Simulation summary

According to r²SCAN on HSE06 geometries, O-site Cl complexed with O-site C in monoclinic zirconium dioxide (No. 14) (charge 0, spin 1/2, on the O site with 4 Zr at a mean 2.21 Å and the O site with 3 Zr at a mean 2.09 Å, about C1 symmetry, nucleus: Zr with 6 O at 2.09 to 2.23 Å, 1 C at 2.27 Å and 1 Cl at 3.24 Å, 2.27 Å from the atom with the most spin) (remark: this charge is never the stable one; the isotropic part lacks core polarization; in a test radical the isotropic part was over 25% off the all-electron value) has a ⁹¹Zr anisotropic hyperfine coupling constant b (A∥ = a + 2b) of -1.44 MHz.